## sapphire (alumina), Ta interstitial defect, charge 0, spin 1/2, about C1 symmetry, nucleus: O with 4 Al at 1.85 to 2.09 Å, 3.16 Å from the atom with the most spin
HSE06 hybrid DFT results
¹⁷O Fermi contact term: -23.6 MHz
anisotropic ¹⁷O hyperfine coupling constant b (A∥ = a + 2b): -2.31 MHz
nuclear quadrupole coupling constant of ¹⁷O: 2.65 MHz
η_EFG: 0.09
net unpaired spin inside the atomic Voronoi polyhedron: 0.030 electrons
atomic s spin population ρ_s (PAW sphere): 0.003 electrons

## the reaction Si3H8* → SiH3SiH2* + SiH3* on Ru/Si-terminated CsCl-type RuSi(110) precovered with 2.1 tmm per nm², 0.97 nm² cell, tmm: trimethylenemethane
r²SCAN+rVV10//rev-vdW-DF2 results
remark: the same calculation in rev-vdW-DF2 missed its lab check on clean surfaces' barriers; the barrier may be far too high, as the path may not begin at the reactant's lowest pose; the layer rearranges into a higher form than its reference, and a lower one may exist
transition-state energy relative to the gas-phase reactant: -1.66 eV

## carbon dangling bond back-bonded to three silicon atoms near the interface of Al2O3 with the (0001) face of 4H-SiC, 0.9 Å into the 4H-SiC from interface 2, the C face, (000-1), of 4H-SiC against Al2O3, total charge 0, reaction: C-H + H′2 → C-H′ + HH′
r²SCAN+rVV10 results
remark: one path at one site in one model; the same calculation in HSE06 missed its lab check
energy of the reaction's starting structure, taking the isolated uncharged passivated site plus H2 in vacuum as zero: 0.48 eV
TS energy vs. isolated neutral passivated site + H2(g): 1.95 eV
product-state energy referenced to the isolated neutral passivated defect and gaseous H2: 0.47 eV

## isolated Au_ad on Ti(0001) (biaxial tension, ε = 1.5%)
r²SCAN+rVV10 results
remark: this method missed its lab check on metal adatoms
adsorption energy relative to the free atom (negative = bound): -4.436 eV

## reaction Hf(CH3O)(MeCp)2(CH3)* + H* → Hf(MeCp)2(CH3)* + CH3OH* on Si-terminated HfSi(210) (axes b < c < a)
r²SCAN+rVV10//rev-vdW-DF2 results
remark: this method puts whole depositions too far uphill
ΔE_r (each adsorbed species calculated separately): 0.55 eV

## rutile SnO2 (P42/mnm), Zn on Sn's site next to a vacancy of O, in its lowest form at each charge
HSE06 hybrid DFT results
remark: not checked against measurements
formation energy change ΔE_form of the defect in charge state 0 for a -1.5% hydrostatic change in cell volume: 13 meV
formation energy change ΔE_form of the defect in charge state 0 for a +1.5% hydrostatic change in cell volume: -30 meV
formation energy at -2% (001) biaxial strain relative to the unstrained crystal, q = 0: -12 meV
formation energy at +2% (001) biaxial strain relative to the unstrained crystal, q = 0: -102 meV
formation energy at -1% strain under [100] uniaxial stress relative to the unstrained crystal, charge state 0, energetically most favourable orientation: 0 meV
formation energy at +1% strain under [100] uniaxial stress relative to the unstrained crystal, charge state 0, energetically most favourable orientation: -6 meV

## amorphous Ga-Zn oxide (Ga:Zn = 5:1), O atom (bonded to 2 Ga and 1 Zn; 3.76 Å from the defect) at interstitial H (charge +1; as a hydroxyl; nearest metals Ga at 2.4 Å, Ga at 2.5 Å, Ga at 2.7 Å, Ga at 3.1 Å and Ga at 3.4 Å)
r2SCAN meta-GGA results
remark: not checked against measurements; a learned potential made the glass; includes a lasting rearrangement of the glass; without the cell's charged background, about 0.2 eV higher per unit of positive charge; with the core hole its sign may differ
ΔE_B(O 1s, initial state) with respect to the pristine-film O average: 0.14 eV
O 1s binding energy shift without final-state effects, relative to the same atom in the absence of the defect: 0.13 eV

## V_O + F near the Si4O5N2/Si(001) interface, depth in Si = 0.6 Å, relative to interface 2
HSE06 hybrid DFT results
remark: one site in one model; a nearby site is lower; a lower state of another sort isn't counted; not checked against measurements
binding energy referenced to interstitial fluorine 5.3 Å inside the silicon (positive when bound, Fermi level at the silicon valence band edge): 1.26 eV
E_bind w.r.t. interstitial F lying 5.3 Å into the Si (mid-gap Fermi energy in Si, positive for exothermic binding): 1.32 eV
binding energy relative to interstitial F at a depth of 5.3 Å in the Si (positive if bound) with the Fermi level at the Si conduction band minimum: 1.66 eV

## CoCp2 adsorbed on fluorinated bixbyite Y2O3(111), with 3.1 bridging F per nm², molecular adsorbate, areal density 0.52 nm⁻²
rev-vdW-DF2//r²SCAN+rVV10 results
remark: not checked against measurements
adsorbate binding energy E_b (more negative = stronger binding): -1.08 eV

## Ga vacancy (V_Ga) near the heterojunction of pseudomorphic Al0.5Ga0.5N with GaN(0001), 6.2 Å into GaN off interface 1, the Ga polar face (0001) of GaN abutting Al0.5Ga0.5N, 4 N bonds, Fermi level at the valence-band edge of GaN, Ga referenced to α-Ga
HISS results
remark: one site in one model; the defect moves or rebonds away from this site; a hybrid's energy for a metal is a doubtful reference; not checked against measurements
formation energy, charge state +4: 4.44 eV
formation energy, charge state +3: 4.99 eV
formation energy, charge state +2: 6.37 eV

## hydroxylated m-HfO2(-111) with 2.3 terminal and 2.3 bridging OH groups per nm², gain peak (mostly the O-H stretch of OH bonded to Hf and Mo) in the infrared difference spectrum (after less before, reacting groups only, field normal to the surface, 20 cm-1 line width) of the step O-MoF5* + H2O → O-MoF4(OH)* + HF (earlier: MoF6 binds at O-H and loses F as HF), in-plane cell area of 1.3 nm²
r²SCAN+rVV10 results
remark: not checked against measurements; other bonds also changed, which the equation doesn't show; the product may have lower forms
IR intensity increase ΔI per cell, as one line of the same peak height: 27 km/mol

## Ni(111) with 4.8 Cl per nm² on its terrace, etch step *NiCl + *Cl → NiCl2(g) (the Ni is an adatom, and takes Cl from the terrace), 0.83 nm² cell
rev-vdW-DF2//r²SCAN+rVV10 results
remark: not checked against measurements; another form of the site takes a further ligand with no barrier; the open-shell product is less sure
reaction energy to the separated products: 2.55 eV

## the reaction ScCp2Cl* → Sc(cyclo[CCHCHCHCH])CpCl* + H* on Sc/Si-terminated ScSi(010) (axes c < a < b)
r²SCAN+rVV10//rev-vdW-DF2 results
remark: the same calculation in rev-vdW-DF2 missed its lab check
forward activation barrier from the adsorbed reactant: 0.66 eV
transition-state energy relative to the gas-phase reactant: -1.89 eV

## third first-order saddle point in the H2O2-driven aqueous oxidation of the Ga-P bond of the GaP cluster model Ga(OH)2(H2O)-PH2, 4 further explicit waters, etchant at 1 mol/L, multistep oxidation; at this point: P-O forms, Ga-P breaks, O-O breaks and H transfer
B3LYP-D4/C-PCM results
Ga–P distance to the leaving group: 2.909 Å
magnitude of the imaginary wavenumber: 566 cm⁻¹

## (10-14) MnCl2 surface, reaction Mn(Me2amd)2* → Mn vacancy + Mn(Me2amd)2(g) (Me2amd = N,N'-dimethylacetamidinate) at a top Mn atom (originally bonded to 5 Cl), surface area of 1.58 nm² per cell
RPBE//r²SCAN+rVV10 results
remark: not checked against measurements
ΔE_des of the etch product: 0.13 eV

## bare Ge(001)-2×1, band of the Si-H stretch of SiH3 bonded to Si (the lower in wavenumber of 2 such; one mode per cell) at the reacting site after the step Si2H6(g) → Si2H5* + H* (at neighbouring atoms of two dimers in one row (bare Ge and bare Ge)), in-plane cell area of 2.6 nm²
r²SCAN+rVV10 results
remark: not checked against measurements; the product may have lower forms
IR intensity per cell from the dynamic dipole normal to the surface: 12 km/mol